First-principles data

* tetragonal zirconium(IV) oxide in P4₂/nmc, no. 137, Be dopant on a Zr site (Be(Zr)): DFT-r2SCAN minimum Be–O interatomic distance in charge state +2 1.62 Å, Be off-site displacement, q = +2 0.68 Å